{"compound": "4H-carborundum", "system": "vacancy–F complex (V_C–F_C), hk configuration on the C sublattice, M = 0 μB (q = +1) and 1 μB (q = 0), metastable geometry in the 0 charge state", "method": "r²SCAN + one-dimensional multiphonon theory with HSE06 coupling", "remark": "it has rearranged away from the named sites; from an extrapolated curve; such values missed their lab check badly, and real capture can be far faster", "direct multiphonon capture cross-section at 300 K (electron capture at charge +1) [cm²]": 2.3e-14}
{"compound": "monoclinic hafnium dioxide", "space_group": "P2_1/c, monoclinic", "system": "Sn–C complex (Sn_Hf–C_O), at the O site with 3 Hf neighbors (average distance 2.08 Å), spin moment 1 μB in the +1 charge state and 2 μB in the 0 charge state", "method": "HISS + one-dimensional multiphonon theory with HSE06 coupling", "remark": "one charge is never the lowest (negative U); the spin is unsure; one vibration describes it poorly; from an extrapolated curve; other routes probably dominate; such values missed their lab check badly, and real capture can be far faster", "direct multiphonon capture cross-section at 300 K (electron capture at charge +1) [cm²]": 1.6e-20}
{"compound": "β-gallia", "system": "vacancy–C complex (V_O–C_O), on O bonded to 3 Ga at 1.91 Å on average and O bonded to 4 Ga at 2.01 Å on average, magnetization 1 μB per cell at charge +1 and 0 μB per cell at charge 0, not the lowest-energy form at charge 0", "method": "HSE06 + one-dimensional multiphonon theory", "remark": "one charge is never the lowest (negative U); the host also self-traps holes; such values missed their lab check badly, and real capture can be far faster", "direct multiphonon capture cross-section at 300 K (hole capture at charge 0) [cm²]": 8e-24, "direct multiphonon capture cross-section at 450 K (hole capture at charge 0) [cm²]": 3.6e-22, "direct multiphonon capture coefficient at 300 K (hole capture at charge 0) [cm³/s]": 4.8e-17, "activation energy of the capture cross-section near 300 K (hole capture at charge 0) [eV]": 0.23}
{"compound": "InGaZnO4 (indium gallium zinc oxide)", "space_group": "P2/m, monoclinic", "system": "vacancy–N complex (V_Zn–N_O), ordered-cation cell, O site, neighbours 2 Ga + 2 Zn, d_avg = 1.99 Å, M = 1 μB (q = +2), M = 2 μB (q = +1), metastable at q = +2", "method": "HSE06 + one-dimensional multiphonon theory", "remark": "the same atoms are lower as another defect; the carrier changes its orbital on the way; from an extrapolated curve; such values missed their lab check badly, and real capture can be far faster", "direct multiphonon capture cross-section at 300 K (hole capture at charge +1) [cm²]": 1.1e-18, "direct multiphonon capture cross-section at 150 K (hole capture at charge +1) [cm²]": 9.6e-20, "direct multiphonon capture cross-section at 450 K (hole capture at charge +1) [cm²]": 3.2e-18, "direct multiphonon capture coefficient at 300 K (hole capture at charge +1) [cm³/s]": 9e-12, "activation energy of the capture cross-section near 300 K (hole capture at charge +1) [eV]": 0.08}